{"formula": "interstitial C near the interface of SiO2 on the polar faces of 4H-SiC", "case": "2.1 Å into the amorphous SiO2 from interface 1, the Si face, (0001), of 4H-SiC against SiO2, bonded to 1 O at charge +2, bonded to 1 H + 1 O + 1 Si at charge -1", "xc": "r²SCAN", "remark": "one site in one model; shallow levels aren't counted; the defect moves or rebonds away from this site; its depth differs with its charge", "equilibrium charge state for EF = E_VBM of 4H-SiC [e]": 2}